[PBEsol] AsNbO4 (I4_1/a): harmonic average of the effective mass of holes over crystal directions = 1.003 m_e
[LDA] Cd3Zn3S5Se (P3m1): harmonic average of the effective mass of holes over crystal directions = 0.292 m_e
[r²SCAN] CdZn2S3 (I-4m2), +2.25% biaxial strain in the (001) plane: harmonic average of the effective mass of holes over crystal directions = 0.404 m_e, strain energy = 4.651 meV per atom, mean in-plane normal stress in the tension-positive convention = 1.575 GPa
[SOGGA] AgScGeS4 (I-4) (remark: doubtful: it relaxed to a cell whose proportions differ from the given one's by over 8%): harmonic average of the effective mass of holes over crystal directions = 1.849 m_e
[r²SCAN] MgCd5ZnTe7 (R3m): harmonic average of the effective mass of holes over crystal directions = 0.279 m_e
[LDA] Cs2MgI2Br2 (I4/mmm): harmonic average of the effective mass of holes over crystal directions = 1.495 m_e
[r²SCAN] Ga2AlB2P5 (R3m): harmonic average of the effective mass of holes over crystal directions = 0.312 m_e
[r²SCAN] Mg2Cd2ZnTe5 (Imm2): harmonic average of the effective mass of holes over crystal directions = 0.338 m_e
[MS0] ZnHfN2 (I4_1/amd): harmonic average of the effective mass of holes over crystal directions = 0.557 m_e, relative total energy (P3m1 phase taken as zero) = 69.03 meV per atom
[PBEsol] Bi2S2Se (Pnnm) (remark: doubtful): harmonic average of the effective mass of holes over crystal directions = 0.219 m_e
[LDA] Li2TlSbO4 (I-42m): harmonic average of the effective mass of holes over crystal directions = 1.282 m_e
[PBEsol] Cd4ZnSe5 (I-4m2): harmonic average of the effective mass of holes over crystal directions = 0.150 m_e, Hill-averaged shear modulus GH = 17.23 GPa, Hill-averaged Young's modulus = 46.75 GPa, C11 = 81.90 GPa, C12 = 32.28 GPa
[TASK] AgIn3As2Te2 (P-4m2): harmonic average of the effective mass of holes over crystal directions = 0.125 m_e
[r²SCAN+D3(BJ)] Al4ZrSiO10 (Amm2): harmonic average of the effective mass of holes over crystal directions = 1.337 m_e, maximum zone-centre vibrational frequency of the computational cell = 940.1 cm⁻¹, ΔE_mix vs. Cmcm Al2SiO5 and Cmcm Al2ZrO5 = 23.31 meV per atom
[r²SCAN+D3(BJ)] Cs3ReO4 (I-42m): harmonic average of the effective mass of holes over crystal directions = 2.913 m_e
[r²SCAN] SbAsO4 (I4_1/a): harmonic average of the effective mass of holes over crystal directions = 1.079 m_e, maximum zone-centre vibrational frequency of the computational cell = 788.8 cm⁻¹